Simulation summary

tetragonal FeCrTl2F6 (I4/mmm, tetragonal), Zn incorporated on the Tl sublattice (Zn_Tl), on 1 of 6 sublattice sites | r²SCAN | theoretical width of the largest electronic gap close to EF: 0.652 eV | theoretical HOMO-LUMO gap: 0.000 eV
CuBSSe (Cc), Sb substituting for S, 1 in 10 | HSE (remark: doubtful: a hybrid seldom loses a moment, so this one has probably kept a false state from its start) | theoretical width of the largest electronic gap close to EF: 1.688 eV | theoretical HOMO-LUMO gap: 0.000 eV | net spin magnetisation per cell: 0.000 Bohr magnetons | largest single-site spin moment (m_max): 0.000 Bohr magnetons